Simulation summary

LC-ωPBE-D3(BJ)/SMD//B3LYP-D4 run on the aqueous cleavage of the Si-N bond of SiF-NH at a corner of the cage Si4(NH)6, whose other corners bear H (a cluster model of silicon nitride) by HF with H3O⁺, 3 further explicit waters, etchant at 1 mol/L, its parts already together, associative path (remark: this method missed its lab check; the change with temperature is unreliable; ωB97M-V's Si-N barriers are far below those from measured etch rates) finished: log₁₀(k_TST/s⁻¹) per bond (80 °C, [preassociated etchant] = 1 M) = 10.8